Computed values

According to PBEsol on HSE06 geometries, the Mg_{Si}–P_{C} pair in 4H-SiC [No. 186] (4H, charge +1, S=1, C_k and Si_k sites, nearly Cs-symmetric) (remark: such values missed their lab check; not corrected for spin contamination; D's sign means little) has an axial ZFS DSS from the spin-spin interaction alone of 1363 MHz and an absolute value of the rhombic ZFS parameter E (spin-spin part) of 425 MHz.